Computed values

LDA gives Sn$_2$SrSe$_3$ (Immm) a mean electron mass of 0.16 electron masses.

r²SCAN gives RhPdBaGe$_2$ (F222) (ordered F222 structure) an energy of formation of -0.74 eV per atom.

OFR2 predicts that Ac$_2$O$_3$ (P$\bar{3}$m1) ((0001) plane strained biaxially by -1%) (remark: doubtful) has a hole mass (harmonic mean over directions) of 1.215 m_e.

MACE-MPA-0 (machine-learned potential) gives Cr$_2$BaO$_5$ (Pmmn) a volume of 15.1 Å³ per atom.